DFT results

crystal, system, theory, remark, nuclear quadrupole coupling constant C_Q of ⁷¹Ga [MHz], asymmetry parameter η of the electric field gradient tensor
amorphous InGaZnO_x (In/Ga/Zn molar ratio 10/1/1), "Ga atom (bonded to 4 O; 3.67 Å from the defect) at an O vacancy holding one H (charge +1; as H on metal; the missing O was bonded to 3 In; nearest metals In at 1.8 Å, In at 2.2 Å, In at 2.3 Å, In at 3.2 Å and In at 3.6 Å)", r2SCAN, such values missed their lab check; a learned potential made the glass, -11.0, 0.47